{"compound": "willemite-II Si₃N₄", "space_group": "No. 220", "method": "r2SCAN", "remark": "doubtful: it includes the strain energy of another functional's geometry", "total energy with respect to the P31c structure [meV atom⁻¹]": 95.89}